Relaxed structures from a DFT study of these cases:
- atomic Cl on the Rh(111) surface; 1.8 Cl atoms/nm²
- subsurface interstitial Cl under the Rh(111) surface; 1.8 Cl atoms/nm²
- inward diffusion of Cl at the Rh(111) surface; 1.8 Cl atoms/nm²
- outward diffusion of Cl at the Rh(111) surface; 1.8 Cl atoms/nm²
- the transition state for diffusion of Cl into the Rh(111) surface; 1.8 Cl atoms/nm²

They can include metastable forms, forms that only their symmetry keeps from distorting, and reference structures, such as a clean host or a free molecule. Many lattices were held, and may come from another functional. Learned potentials proposed many of the starting structures, and made any amorphous part.

A slab (1 Cl and 54 Rh atoms), relaxed in rev-vdW-DF2 with the first 18 atoms held:
55
Lattice="8.0755 0 0 -4.0377 6.9936 0 0 0 24.5" pbc="T T F"
Rh 1.346 0.777 5.5
Rh 4.038 0.777 5.5
Rh 6.73 0.777 5.5
Rh 0 3.108 5.5
Rh 2.692 3.108 5.5
Rh 5.384 3.108 5.5
Rh -1.346 5.439 5.5
Rh 1.346 5.439 5.5
Rh 4.038 5.439 5.5
Rh 0 0 7.698
Rh 2.692 0 7.698
Rh 5.384 0 7.698
Rh -1.346 2.331 7.698
Rh 1.346 2.331 7.698
Rh 4.038 2.331 7.698
Rh -2.692 4.662 7.698
Rh 0 4.662 7.698
Rh 2.692 4.662 7.698
Rh 0 1.554 9.877
Rh 2.692 1.554 9.877
Rh 5.384 1.552 9.875
Rh -1.344 3.884 9.876
Rh 1.346 3.885 9.877
Rh 4.036 3.884 9.876
Rh -2.692 6.219 9.876
Rh 0.002 6.218 9.875
Rh 2.69 6.218 9.875
Rh 1.346 0.773 12.092
Rh 4.037 0.777 12.087
Rh 6.73 0.777 12.087
Rh -0.003 3.11 12.092
Rh 2.695 3.11 12.092
Rh 5.384 3.109 12.081
Rh -1.347 5.439 12.081
Rh 1.346 5.439 12.087
Rh 4.038 5.439 12.081
Rh -0.003 0.009 14.278
Rh 2.695 0.009 14.278
Rh 5.384 0 14.261
Rh -1.34 2.324 14.278
Rh 1.346 2.331 14.258
Rh 4.031 2.324 14.278
Rh -2.692 4.662 14.254
Rh 0.009 4.661 14.278
Rh 2.682 4.661 14.278
Rh 5.384 1.551 16.419
Rh -1.37 3.9 16.406
Rh 4.062 3.9 16.406
Rh -2.692 6.188 16.406
Rh 0.003 6.218 16.419
Rh 2.689 6.218 16.419
Rh -0.023 1.541 16.469
Rh 2.715 1.541 16.469
Rh 1.346 3.912 16.469
Cl 1.346 2.331 18.333

A slab (1 Cl and 54 Rh atoms), relaxed in rev-vdW-DF2 with the first 18 atoms held:
55
Lattice="8.0755 0 0 -4.0377 6.9936 0 0 0 24.5" pbc="T T F"
Rh 1.346 0.777 5.5
Rh 4.038 0.777 5.5
Rh 6.73 0.777 5.5
Rh 0 3.108 5.5
Rh 2.692 3.108 5.5
Rh 5.384 3.108 5.5
Rh -1.346 5.439 5.5
Rh 1.346 5.439 5.5
Rh 4.038 5.439 5.5
Rh 0 0 7.698
Rh 2.692 0 7.698
Rh 5.384 0 7.698
Rh -1.346 2.331 7.698
Rh 1.346 2.331 7.698
Rh 4.038 2.331 7.698
Rh -2.692 4.662 7.698
Rh 0 4.662 7.698
Rh 2.692 4.662 7.698
Rh 0 1.549 9.877
Rh 2.693 1.554 9.875
Rh 5.383 1.554 9.875
Rh -1.351 3.888 9.877
Rh 1.351 3.888 9.877
Rh 4.038 3.885 9.877
Rh -2.691 6.217 9.877
Rh 0 6.217 9.875
Rh 2.691 6.217 9.877
Rh 1.344 0.781 12.09
Rh 4.038 0.777 12.086
Rh 6.731 0.781 12.09
Rh 0 3.108 12.059
Rh 2.687 3.108 12.09
Rh 5.388 3.108 12.09
Rh -1.343 5.436 12.09
Rh 1.343 5.436 12.09
Rh 4.038 5.439 12.085
Rh 0 0 14.263
Rh 2.696 0.003 14.267
Rh 5.379 0.003 14.267
Rh 1.356 2.326 14.289
Rh 4.038 2.326 14.267
Rh 6.72 2.325 14.289
Rh -2.691 4.662 14.263
Rh 0 4.674 14.289
Rh 2.692 4.662 14.264
Rh 0 1.551 16.418
Rh -1.349 3.887 16.418
Rh 1.349 3.887 16.419
Rh 4.038 3.911 16.415
Rh -2.714 6.204 16.415
Rh 2.715 6.204 16.415
Rh 2.646 1.581 16.459
Rh 5.43 1.581 16.458
Rh 0 6.164 16.458
Cl 4.039 0.777 18.284

A slab (1 Cl and 54 Rh atoms), relaxed in rev-vdW-DF2 with the first 18 atoms held:
55
Lattice="8.0755 0 0 -4.0377 6.9936 0 0 0 24.5" pbc="T T F"
Rh 1.346 0.777 5.5
Rh 4.038 0.777 5.5
Rh 6.73 0.777 5.5
Rh 0 3.108 5.5
Rh 2.692 3.108 5.5
Rh 5.384 3.108 5.5
Rh -1.346 5.439 5.5
Rh 1.346 5.439 5.5
Rh 4.038 5.439 5.5
Rh 0 0 7.698
Rh 2.692 0 7.698
Rh 5.384 0 7.698
Rh -1.346 2.331 7.698
Rh 1.346 2.331 7.698
Rh 4.038 2.331 7.698
Rh -2.692 4.662 7.698
Rh 0 4.662 7.698
Rh 2.692 4.662 7.698
Rh 2.632 1.589 9.816
Rh 5.443 1.589 9.816
Rh 0 6.148 9.816
Rh 0 1.552 9.906
Rh -1.348 3.887 9.906
Rh 1.348 3.886 9.906
Rh 4.038 3.883 9.909
Rh -2.69 6.218 9.909
Rh 2.69 6.218 9.909
Rh 4.037 0.777 11.697
Rh 1.339 0.778 12.146
Rh 6.735 0.778 12.147
Rh 2.687 3.113 12.147
Rh 5.387 3.113 12.147
Rh -1.349 5.433 12.146
Rh 1.348 5.433 12.146
Rh 4.037 5.44 12.145
Rh 0 3.108 12.187
Cl 4.034 0.772 13.751
Rh -1.335 2.338 14.411
Rh 1.334 2.338 14.41
Rh 0 4.649 14.41
Rh 2.699 4.667 14.362
Rh 5.376 4.667 14.363
Rh 4.037 6.986 14.363
Rh 4.037 2.606 14.778
Rh -1.588 6.855 14.79
Rh 1.585 6.856 14.784
Rh 0.001 1.534 16.574
Rh -1.364 3.899 16.573
Rh 1.366 3.899 16.573
Rh 2.658 1.578 16.769
Rh 5.419 1.578 16.766
Rh 0.002 6.178 16.771
Rh 4.039 3.935 16.883
Rh -2.729 6.198 16.9
Rh 2.732 6.197 16.891

A slab (1 Cl and 54 Rh atoms), relaxed in rev-vdW-DF2 with the first 18 atoms held:
55
Lattice="8.0755 0 0 -4.0377 6.9936 0 0 0 24.5" pbc="T T F"
Rh 1.346 0.777 5.5
Rh 4.038 0.777 5.5
Rh 6.73 0.777 5.5
Rh 0 3.108 5.5
Rh 2.692 3.108 5.5
Rh 5.384 3.108 5.5
Rh -1.346 5.439 5.5
Rh 1.346 5.439 5.5
Rh 4.038 5.439 5.5
Rh 0 0 7.698
Rh 2.692 0 7.698
Rh 5.384 0 7.698
Rh -1.346 2.331 7.698
Rh 1.346 2.331 7.698
Rh 4.038 2.331 7.698
Rh -2.692 4.662 7.698
Rh 0 4.662 7.698
Rh 2.692 4.662 7.698
Rh 5.382 1.549 9.876
Rh 0 1.553 9.871
Rh 2.698 1.56 9.864
Rh -1.345 3.882 9.867
Rh 1.349 3.885 9.878
Rh 4.035 3.886 9.881
Rh -2.692 6.208 9.871
Rh 0 6.213 9.875
Rh 2.693 6.212 9.88
Rh 1.324 0.773 12.008
Rh 4.087 0.782 12.048
Rh 6.744 0.779 12.089
Rh -0.001 3.105 12.083
Rh 2.691 3.116 12.097
Rh 5.388 3.116 12.093
Rh -1.343 5.391 12.072
Rh 1.342 5.436 12.103
Rh 4.045 5.439 12.116
Cl 2.623 0.416 14.017
Rh 6.714 2.339 14.288
Rh 1.305 2.384 14.318
Rh 4.059 2.371 14.3
Rh 5.377 4.644 14.298
Rh -0.003 4.65 14.277
Rh 2.681 4.681 14.303
Rh 1.392 6.978 14.29
Rh 4.02 6.979 14.324
Rh -0.313 6.39 16.266
Rh -1.351 3.935 16.442
Rh 5.323 1.519 16.459
Rh -0.029 1.563 16.462
Rh 1.306 3.886 16.514
Rh 4.023 3.905 16.473
Rh -2.814 6.184 16.51
Rh 2.695 6.253 16.507
Rh 2.648 1.706 16.588
Rh 0.96 5.69 18.186

A slab (1 Cl and 54 Rh atoms), relaxed in rev-vdW-DF2 with the first 18 atoms held:
55
Lattice="8.0755 0 0 -4.0377 6.9936 0 0 0 24.5" pbc="T T F"
Rh 1.346 0.777 5.5
Rh 4.038 0.777 5.5
Rh 6.73 0.777 5.5
Rh 0 3.108 5.5
Rh 2.692 3.108 5.5
Rh 5.384 3.108 5.5
Rh -1.346 5.439 5.5
Rh 1.346 5.439 5.5
Rh 4.038 5.439 5.5
Rh 0 0 7.698
Rh 2.692 0 7.698
Rh 5.384 0 7.698
Rh -1.346 2.331 7.698
Rh 1.346 2.331 7.698
Rh 4.038 2.331 7.698
Rh -2.692 4.662 7.698
Rh 0 4.662 7.698
Rh 2.692 4.662 7.698
Rh -1.346 3.885 9.84
Rh -0.005 1.537 9.865
Rh 5.389 1.537 9.865
Rh 2.692 1.554 9.893
Rh 1.358 3.898 9.865
Rh 4.026 3.898 9.865
Rh -2.71 6.221 9.863
Rh 0.018 6.221 9.863
Rh 2.692 6.215 9.893
Rh 0.141 3.027 11.985
Rh 5.243 3.027 11.985
Rh -1.346 5.608 11.98
Rh 6.73 0.75 12.147
Rh 1.333 0.771 12.153
Rh 4.051 0.771 12.153
Rh 2.692 3.121 12.152
Rh 4.019 5.45 12.15
Rh 1.365 5.45 12.15
Cl -1.346 3.894 13.305
Rh 0.01 0.007 14.389
Rh 2.692 0.008 14.388
Rh 5.373 0.007 14.389
Rh 1.353 2.326 14.386
Rh 4.031 2.326 14.386
Rh 2.692 4.644 14.39
Rh 6.73 2.169 14.631
Rh 0.144 4.745 14.64
Rh 5.241 4.745 14.64
Rh 2.692 1.551 16.595
Rh 2.692 6.213 16.566
Rh 0.046 1.541 16.672
Rh 5.337 1.541 16.671
Rh 1.384 3.842 16.676
Rh 3.999 3.842 16.675
Rh -1.346 3.886 16.717
Rh -2.68 6.267 16.677
Rh -0.013 6.267 16.677

A slab (1 Cl and 54 Rh atoms), relaxed in rev-vdW-DF2 with the first 18 atoms held:
55
Lattice="8.0755 0 0 -4.0377 6.9936 0 0 0 24.5" pbc="T T F"
Rh 1.346 0.777 5.5
Rh 4.038 0.777 5.5
Rh 6.73 0.777 5.5
Rh 0 3.108 5.5
Rh 2.692 3.108 5.5
Rh 5.384 3.108 5.5
Rh -1.346 5.439 5.5
Rh 1.346 5.439 5.5
Rh 4.038 5.439 5.5
Rh 0 0 7.698
Rh 2.692 0 7.698
Rh 5.384 0 7.698
Rh -1.346 2.331 7.698
Rh 1.346 2.331 7.698
Rh 4.038 2.331 7.698
Rh -2.692 4.662 7.698
Rh 0 4.662 7.698
Rh 2.692 4.662 7.698
Rh 2.692 1.546 9.888
Rh 0.003 1.553 9.869
Rh 5.381 1.553 9.868
Rh -1.346 3.893 9.857
Rh 1.352 3.884 9.874
Rh 4.032 3.884 9.873
Rh -2.689 6.217 9.883
Rh -0.002 6.217 9.884
Rh 2.692 6.215 9.864
Rh 0.061 3.104 12.022
Rh 5.322 3.104 12.02
Rh 6.73 0.726 12.073
Rh 1.344 0.767 12.117
Rh 4.04 0.767 12.118
Rh 2.692 3.098 12.103
Rh 1.363 5.437 12.086
Rh 4.021 5.436 12.085
Rh -1.346 5.466 12.097
Cl -1.348 2.909 13.83
Rh 2.693 0.028 14.327
Rh 2.692 4.616 14.31
Rh 0.04 4.709 14.349
Rh 5.345 4.709 14.349
Rh 1.332 6.948 14.267
Rh 4.055 6.945 14.265
Rh 1.326 2.301 14.365
Rh 4.057 2.301 14.364
Rh 6.739 1.642 15.65
Rh 2.691 1.549 16.518
Rh 1.312 3.911 16.521
Rh 4.071 3.912 16.52
Rh 2.693 6.17 16.516
Rh -2.753 6.335 16.514
Rh 0.063 6.335 16.514
Rh -1.345 4.072 16.655
Rh 0.356 1.645 17.395
Rh 5.033 1.648 17.382
